formula & symmetry & system & method & remark & result \\
\hline
RbLi2InCl6 & No. 148 & neutral In_{i}, supercell of 30 atoms & HSE & - & maximum atomic displacement in the host lattice 0.422 angstrom \\
BaCu$_2$Sb$_2$(100) slab & P4/nmm & 9.3-Å-thick slab & HSE & doubtful: it includes the strain energy of another functional's geometry & surface energy γ 0.7 J m-2 \\
MgHf$_2$Pt$_4$Zn(10-10) slab & R-3m & 6.5-Å-thick slab & GGA-PBEsol & - & surface energy γ 1.8 J m-2 \\
Co$_5$Si & P4/mmm & - & GGA-PBEsol & - & density of states N(E) averaged over approximately E$_F$ ± 0.2 eV 1.004 states/eV per atom; spin polarisation near the Fermi level -61.84 %; Hill shear modulus 107.2 GPa; E$_{VRH}$ 279.8 GPa; elastic modulus C$_{11}$ 373.6 GPa; elastic modulus C$_{12}$ 114.1 GPa \\